Simulation summary

## silicon vacancy close to the Si(001)/Si$_3$N$_4$ interface, site with 4 bonded Si neighbours, 3.8 Å into Si from interface 1
HSE06 results
remark: one site in one model; a metastable level; the defect moves or rebonds away from this site; includes a wider rearrangement of the stack; the carrier is trapped on other atoms nearby; not converged with the cell's size; this method missed its lab check; includes rebonding
defect level for the vertical transition from charge +1 to 0, measured from the silicon valence band edge: 0.89 eV
ionic relaxation energy in charge state 0 after a vertical transition from charge state +1: 0.84 eV
defect level for the vertical transition from charge 0 to +1, measured from the silicon valence band edge: -0.12 eV
ionic relaxation energy in charge state +1 after a vertical transition from charge state 0: 0.17 eV
ΔQ between the relaxed geometries of charge states +1 and 0: 19.3 amu^½ Å

## a Si vacancy near the interface of Al2O3 on Si(001), 8.6 Å into the Si from interface 1, the upper (001) face of Si against Al2O3, at a site bonded to 4 Si
HSE06 results
remark: one site in one model; a nearby site is lower; a lower state of another sort isn't counted; this method missed its lab check
defect level for the vertical transition from charge +1 to 0, measured from the silicon valence band edge: 0.34 eV
ionic relaxation energy in charge state 0 after a vertical transition from charge state +1: 0.15 eV
ΔQ between the relaxed geometries of charge states +1 and 0: 5.9 amu^½ Å

## a Si vacancy near the interface of SiO2 on Si(001) (model 3), 4.9 Å into the Si from interface 1, at a site bonded to 4 Si
HSE06 results
remark: one site in one model; a nearby site is lower; a lower state of another sort isn't counted; a broken-symmetry spin state; this method missed its lab check
defect level for the vertical transition from charge +1 to 0, measured from the silicon valence band edge: 0.29 eV
ionic relaxation energy in charge state 0 after a vertical transition from charge state +1: 0.17 eV
defect level for the vertical transition from charge 0 to +1, measured from the silicon valence band edge: -0.02 eV
ionic relaxation energy in charge state +1 after a vertical transition from charge state 0: 0.14 eV
ΔQ between the relaxed geometries of charge states +1 and 0: 2.0 amu^½ Å

## an O vacancy near the interface of Hf0.5Zr0.5O2/SiO2 on Si(001), 0.9 Å into the amorphous SiO2 from interface 2, the first interface of SiO2 with Hf0.5Zr0.5O2, at a site bonded to 1 Si + 1 Zr
HSE06 results
remark: one site in one model; a metastable level; this method missed its lab check
defect level for the vertical transition from charge +1 to 0, measured from the silicon valence band edge: 1.50 eV
ionic relaxation energy in charge state 0 after a vertical transition from charge state +1: 1.49 eV
ΔQ between the relaxed geometries of charge states +1 and 0: 7.5 amu^½ Å